Calculated properties

compound; space group; case; functional; remark; result
germanium(II) telluride; R3m, #160; polar rhombohedral structure, in compression along [2-1-10], other stresses relaxed; DFT-PBEsol; -; true stress in compression at 12% strain 8.76 GPa
In-Ga-O in the amorphous phase (In:Ga at. ratio 1:2); -; O atom (bonded to 1 In and 2 Ga at 1.84 to 2.13 Å), undefected host, quenched structure no. 3; LAK on r2SCAN geometries; "such values missed their lab check; a learned potential made the glass"; ¹⁷O quadrupolar coupling constant C_Q 5.17 MHz
vapor-phase ligand metathesis of TiI4 with Ga(CH3)3 giving Ti(CH3)I3 and Ga(CH3)2I; -; -; transition-state theory with Eckart tunneling on ωB97M-V//ωB97X-D3(BJ); not checked against measurements; "log₁₀[k∞(100 °C)/(cm³ molec⁻¹ s⁻¹)] -17.3; log₁₀[k∞(200 °C)/(cm³ molec⁻¹ s⁻¹)] -16.8; log₁₀[k∞(300 °C)/(cm³ molec⁻¹ s⁻¹)] -16.4; log₁₀[k∞(400 °C)/(cm³ molec⁻¹ s⁻¹)] -16.1"
baddeleyite (zirconium(IV) oxide); -; La–Ta defect pair (La_Zr–Ta_Zr), ground-state configuration in each charge state; DD-r2SCAN; not checked against measurements; "relaxation volume ΔV_rel of the 0 charge state 8.7 Å3; slope of the defect formation energy versus biaxial strain in the (001) plane (tensile positive) for charge state 0 -164 meV/%; ∂E_form/∂ε for [100] uniaxial loading with free lateral relaxation, tensile strain positive, charge 0 -51 meV/%"
zinc monosulfide(0001) slab; P63mc, #186; wurtzite structure, slab thickness 18.8 Å, 1×1 cell relaxed, cleavage across the 2.34 Å interplanar gap, Zn and S terminations, surface Zn atom on the Zn-terminated side; DFT-r2SCAN; may depend on the slab's thickness; "z − z_bulk (z along the outward surface normal) -0.10 Å; in-plane displacement from the bulk position 0.00 Å; q_Bader 0.78 e; minimum Zn-S distance 2.273 Å"
reaction SiCl4* → SiCl3* + Cl* on Si-terminated IrSi(011) (axes b < a < c) precovered with 7.6 Cl per nm²; -; in-plane cell area 1.57 nm²; rev-vdW-DF2; "the barrier may be too high, as the path starts above the reactants' lowest state; the layer rearranges into a higher form than its reference, and a lower one may exist"; "Si-Cl bond length in the transition state (breaking bond) 2.37 Å; ν_imag of the transition state (magnitude, slab frozen) 98 1/cm; transition-state net Bader charge of the adsorbate -0.22 e; ΔZPE‡ (forward) -0.03 eV"
non-crystalline Si2N2O with functional groups at areal densities of 1.7 nm⁻² (NH2), 3.4 nm⁻² (OH) and 3.4 nm⁻² (NH); -; etch step (*N)(*O)2SiF + HF(g) → (*N)(*O)SiF2 + *OH (HF breaking the Si-O back bond, with a neighbouring group of the surface as the proton's relay), Si with F at 1.59 Å, O at 1.62 and 1.62 Å and N at 1.70 Å in the initial state, 1.62 Å bond ruptured, 1.18 nm² per cell; r2SCAN+rVV10; "this method missed its lab check on barriers; its edge-sharing tetrahedra may be unusually reactive; one patch of a glass that a learned potential made; one site of one small amorphous model; the saddle may be that of another motion; the surface is metastable, as it has a lower form"; "reaction barrier measured from the adsorbed initial state 1.88 eV; transition state energy ETS referenced to the free reactants 1.05 eV; Ea (reverse) 1.50 eV"
α-quartz SiO2(0001), geminal silanol coverage 9.7 nm⁻²; -; reaction O-H* + SiH3(NiPr2) → O-SiH3* + HNiPr2 (first ligand exchange), A = 1.44 nm² per surface cell; ωB97M-V//r2SCAN+rVV10; "r2SCAN+rVV10 missed its lab check on barriers; the saddle covers only part of the step"; "activation energy with respect to the adsorbed reactant 0.23 eV; relative energy of the transition state (zero = separated reactants) -0.43 eV; reverse barrier height with respect to the products in their adsorbed state 0.59 eV; maximum uphill energy along the full pathway through desorption, from any state to any later one 0.42 eV"
clean Ni(111) single-crystal surface; -; ordered monolayer of the carboxylic acid C12H25NO2 (R-COOH → RCOO* + ½ H2, R = 11-aminoundecyl), 5.5 molecules/nm², 2 per cell; optB88-vdW on rev-vdW-DF2 geometries; "this kind of calculation missed its lab check; such changes were mostly too negative; noisy by about 0.05 eV"; work function shift relative to the uncoated surface -2.24 eV
missing silicon atom with 3 added H near the interface of amorphous SiO2 on amorphous InGaZnO4; -; in the amorphous SiO2, 1.8 Å away from interface 1; TASK; "one site in one model; a metastable level in HSE06; includes a wider rearrangement of the stack; the same calculation in HSE06 missed its lab check"; "+3/+2 CTL referenced to the VBM of amorphous InGaZnO4 1.20 eV; +1/0 CTL referenced to the VBM of amorphous InGaZnO4 0.20 eV"
In-Zn-O in the amorphous phase (In:Zn at. ratio 1:2); -; "O atom (bonded to 3 In and 1 Zn; 3.23 Å from the defect) at interstitial H (charge +1; as a hydroxyl; nearest metals Zn at 2.2 Å, Zn at 2.5 Å, In at 2.6 Å, In at 2.6 Å and In at 2.8 Å)"; HSE06 on r2SCAN geometries; "such values missed their lab check; a learned potential made the glass"; ¹⁷O quadrupolar coupling constant C_Q -2.09 MHz
o-hafnium(IV) oxide; Pca21, #29; C–N defect pair (C_O–N_O), charge +1, at a 4-fold site of O, C1 symmetry, local vibrational mode: the only one, mainly a stretch of N-C; DFT-r2SCAN; its lab check passed, but had no case like this; "harmonic wavenumber shift Δν for ¹⁵N-for-¹⁴N substitution at the defect's nitrogen atom -20.5 1/cm; harmonic isotope shift ν(¹³C) − ν(¹²C) for substitution of the defect C atom -28.3 1/cm"
GaN(10-10) with 1 ML NH2 atop surface Ga and 1 ML H atop surface N (one per site); -; "band of the rock of CH3 bonded to Si (the 3rd highest in wavenumber of 3 such; one mode per cell) at the reacting site after the step N-H* + SiMe3(NMe2) → N-SiMe3* + HNMe2, in-plane cell area of 1.0 nm²"; r2SCAN+rVV10; "not checked against measurements; the product may have lower forms"; infrared intensity per cell for polarization perpendicular to the surface 0.2 km/mol
amorphous mixed oxide of indium, gallium and zinc in the atomic proportions 1:1:2; -; Zn atom (bonded to 4 O at 1.90 to 2.03 Å) (the lower in coupling of 2 such), undefected host, quenched structure no. 8; r2SCAN with semicore states; "such values missed their lab check; a learned potential made the glass"; ⁶⁷Zn quadrupole coupling C_Q (eQV_zz/h) -22.3 MHz
β-Ga2O3 (C2/m) with Bi on 8.33% of the Ga sites (3.2×10²¹ cm⁻³); -; periodic array of neutral dopants, site beside 6 O, at the undoped r2SCAN lattice, no spin-orbit coupling; TASK on r2SCAN geometries; not checked against measurements; "change in VBM energy due to doping, with the host atom cores as reference -0.040 eV; Bloch spectral weight of the VB edge 79 %; fraction of the valence band edge state on bismuth 0.4 %"
amorphous SiO2 with an amorphous HfO2 overlayer; -; "Si atom (bonded to 4 O at 1.58 to 1.77 Å; 2.4 Å from the defect's centre; 5.3 Å into the amorphous SiO2 from the other interface) at interstitial H (charge +1; 5.7 Å into the amorphous SiO2 from the interface) in a stack"; HSE06 ΔSCF; "atoms' shifts narrowly missed their lab check; one small model of the interface; the frozen core made Si's shifts 12% too large in test molecules"; change in the same atom's Si 2p binding energy on introducing the defect 1.68 eV
interstitial O near the interface of Hf0.5Zr0.5O2/SiO2 on Si(001); -; 1.9 Å into the amorphous Hf0.5Zr0.5O2 from interface 3, the second interface of SiO2 with Hf0.5Zr0.5O2, bonded to 1 Hf + 1 O + 1 Zr at charge 0, bonded to 1 Hf + 1 Zr at charge -2; DFT-HSE06; "one site in one model; shallow levels aren't counted; includes a wider rearrangement of the stack; the defect moves or rebonds away from this site; its depth differs with its charge"; single stable charge state over the full range of EF in the Si gap -2 e
In-Ga-O in the amorphous phase (In:Ga at. ratio 1:1); -; "Ga atom (bonded to 5 O; 3.01 Å from the defect) at an O vacancy holding two H (charge 0; as two H on metals; the missing O was bonded to 2 In and 1 Ga; nearest metals Ga at 1.7 Å, In at 2.2 Å, In at 2.2 Å, In at 3.6 Å and Ga at 3.7 Å)"; DFT-r2SCAN; "not checked against measurements; a learned potential made the glass; with the core hole its sign may differ"; "initial-state Ga 1s core-level binding energy shift relative to the Ga average in the defect-free film 0.12 eV; initial-state Ga 1s core-level binding energy shift relative to the same atom in the defect-free structure 0.01 eV"
aqueous SiH2(GeH3)-GeH3 + OH⁻ reaction (Si–Ge cleavage, SiGe cluster model); -; microsolvated with 1 extra H2O, 1 mol·L⁻¹ etchant, associative (via adduct); ωB97M-V/C-PCM//B3LYP-D4; "this method missed its lab check; with so few waters the separated reactants lie too high, so the etchant seems too reactive"; "ΔG of the reactant complex vs. separated reactants (25 °C) 31.7 kJ/mol; first transition-state free energy referenced to the reactants at infinite separation (silicon–oxygen bond formation, 25 °C) 23.9 kJ/mol; relative free energy ΔG of the adduct IM1 at 25 °C (separated reactants taken as zero) -36.5 kJ/mol; G(TS2) − G(separated reactants) for the Si–Ge bond-breaking step at 25 °C -12.9 kJ/mol; Gibbs free energy of the second intermediate (bond cleaved, new group on the central atom) relative to the separated reactants at 25 °C -44.5 kJ/mol; ΔG‡ for H transfer via TS3 measured from the separated reactants at 25 °C -28.5 kJ/mol"
wurtzite Zn0.67Mg0.33O in which Na replaces 8.33% of the cations and 4.17% of the O sites are left vacant for charge compensation; -; fully relaxed Zn28Mg16Na4O46 supercell, one special quasi-random structure; r2SCAN+rVV10; -; "mass per unit volume 4.397 g/cm^3; effective polar phonon frequency perpendicular to c 415 1/cm; effective frequency of polar phonons polarised along c 385 1/cm"
amorphous In-Ga-Zn oxide (In:Ga:Zn = 1:1:4); -; "In atom (bonded to 5 O; 3.83 Å from the defect) at an O vacancy (charge +2; the missing O was bonded to 1 In and 3 Zn; nearest metals Zn at 1.8 Å, Zn at 2.0 Å, Zn at 2.2 Å, In at 2.4 Å and Ga at 3.5 Å)"; HSE06 on r2SCAN geometries; "such values missed their lab check, which had only other elements; a learned potential made the glass"; ¹¹⁵In nuclear quadrupole coupling constant (C_Q) 279 MHz
transition state of carbon in-diffusion at the silicon-terminated ZrSi2(021) surface; -; axes c < a < b, 1.6 C atoms/nm², between its most stable site on the surface and that up to 2.58 Å deep; rev-vdW-DF2; -; "C vibrational frequency (lower of two transverse modes, frozen lattice) 427 1/cm; ν⊥(C) (higher of two modes perpendicular to the path, fixed host) 646 1/cm"
the gas-phase protolysis SiH3F + H2 → SiH4 + HF; -; -; r2SCAN-D4//ωB97X-D3(BJ); the same calculation in ωB97M-V missed its lab check on activation energies; activation enthalpy ΔH‡ at 298 K for the singlet pathway from isolated reactants 229.1 kJ/mol
dissociation of adsorbed HCOOH into adsorbed CHOH and O on N(CH3)2-precovered Mo(321) (3.6 N(CH3)2 per nm²); -; in-plane cell area 1.11 nm²; rev-vdW-DF2; -; "O-C bond length in the transition state (breaking bond) 1.81 Å; ν_imag of the transition state (magnitude, slab frozen) 228 1/cm; transition-state net Bader charge of the adsorbate -1.08 e; ΔZPE‡ (forward) -0.04 eV"
In-Zn-O in the amorphous phase (In:Zn at. ratio 5:1); -; "In atom (bonded to 5 O and 1 H; to 6 O without the defect; 1.90 Å from the defect) at an O vacancy holding two H (charge 0; as two H on metals; the missing O was bonded to 2 In and 1 Zn; nearest metals Zn at 2.0 Å, In at 2.2 Å, In at 2.5 Å, Zn at 2.7 Å and In at 3.5 Å)"; LAK on r2SCAN geometries; "such values missed their lab check, which had only other elements; a learned potential made the glass; includes a lasting rearrangement of the glass"; ¹¹⁵In nuclear quadrupole coupling constant (C_Q) -209 MHz
a shorted capacitor of wurtzite Al0.67Sc0.33N (0001) on Mo(110) and under Ru(0001); -; 8 cation planes thick, ordered alloy with zigzag chains of the rarer cation, bcc Mo and hcp Ru strained to fit the film, abrupt single-domain model; r2SCAN+rVV10; not checked against measurements; "lower principal strain of the bottom electrode to fit the film (positive if tensile) -4.3 %; higher principal strain of the bottom electrode to fit the film (positive if tensile) 3.6 %; lower principal strain of the top electrode to fit the film (positive if tensile) 4.4 %; higher principal strain of the top electrode to fit the film (positive if tensile) 4.9 %"
zinc blende AlN with In on 8.33% of the cation sites and Lu on 8.33% of the cation sites; -; stress-free, one quasi-random Al40In4Lu4N48 cell; DFT (LDA); not checked against measurements; ΔE vs. wurtzite (B4) 46.8 meV per formula unit
freestanding Hf0.5Zr0.5O2 membrane with (001) faces and 6 cation layers, derived from the monoclinic P21/c polymorph; -; Hf/Zr planar ordering, 2×1 surface supercell, bare, 1 Mg_Hf and 1 V_O per 53 Å² cell, dopants in the central layers; PBEsol on r2SCAN+rVV10 geometries; not checked against measurements; E_sol(Mg), rock-salt MgO consumed, monoclinic HfO2 released 1.309 eV per Mg
surface reaction NbF5(a) → NbF4(a) + F(a) on the Si termination of NbSi2(10-12) in the presence of 13.7 preadsorbed Si atoms per nm²; -; in-plane cell area 1.53 nm²; harmonic transition-state theory on r2SCAN+rVV10//rev-vdW-DF2; "the same calculation in rev-vdW-DF2 missed its lab check on clean surfaces' barriers; the layer has a lower arrangement that the search missed; may be too fast, as any rise to the separated fragments isn't counted"; log₁₀ of the surface reaction probability per collision from the gas phase at 300 °C 0.0
clean Cu(110) single-crystal surface; -; ordered monolayer of the carboxylic acid C11H5F17O2 (R-COOH → RCOO* + ½ H2, R = 1H,1H,2H,2H-perfluorodecyl), 2.79 molecules/nm², 1 per cell; rev-vdW-DF2; -; "gauche defect count of the molecular tails 0 per cell; avg. no. of bonds to substrate 3 per molecule; mean bonding distance between oxygen in the molecule and copper in the surface 2.06 Å"
rhombohedral barium metatitanate; R3m, #160; Na at an interstitial site (Na_i); r2SCAN with HSE06 band edges; "a lower state may be missing; a further charge may be stable"; stable dopant charge state q (the only one) 1 e
vacant In site near the interface of Al2O3 with In-terminated InP(001); -; 0.2 Å into the InP from interface 1, the upper cation-terminated (001) face of InP against Al2O3, site bonded to 3 O + 2 P; DFT-HSE06; "one site in one model; the defect moves or rebonds away from this site; this method missed its lab check"; isotropic part of the P-31 hyperfine tensor on the atom with the most spin, charge state +2 1381.6 MHz